Calculations on a C atom (bonded to O and 3 C) of intact adsorbed tBuOH on hydroxylated (-111) surface of monoclinic HfO2 with 2.3 terminal and 2.3 bridging OH groups per nm² (0.76 nm⁻² coverage) with r2SCAN+rVV10 yield a bonded C–O distance of 1.46 Å, a shortest C–C bond length of 1.51 Å, a longest C-C bond distance of 1.53 Å and a height above the topmost non-hydrogen atom of the adsorbate-free surface of 1.7 Å.